Computed values

1. pristine surface of amorphous InGaZnO₄, Si atom (bonded to N and 3 C) of intact adsorbed SiMe3(NMe2), coverage 0.86 × 10¹⁴ cm⁻²: r2SCAN+rVV10 (remark: one small patch, and a learned potential made the glass) bond length Si-N 1.83 Å, shortest bond length Si-C 1.86 Å, longest bond length Si-C 1.87 Å, height above the adsorbate-free surface's top heavy atom 1.5 Å
2. amorphous SiO2 with 4.1 OH per nm², surface O atom (bonded to Si, and to Si of the adsorbate; accepting an H bond from O; 0.4 Å below the adsorbate-free surface's top heavy atom) beside the adsorbed product of the step O-SiPh(OMe)2* + H2O → O-SiPh(OH)(OMe)* + MeOH (earlier: SiPh(OMe)3 binds at O-H and loses OMe as MeOH), coverage 0.69 per nm²: HSE06 ΔSCF on r2SCAN+rVV10 geometries (remark: its lab check passed, but had no case like this; one small patch, and a learned potential made the glass; the surface is metastable, as it has a lower form; the product may have lower forms) core-level O 1s binding energy (from the vacuum level of the adsorbate-free surface, calibrated to one measured line) 538.30 eV, core-level O 1s binding-energy shift (relative to the substrate's own line) 0.13 eV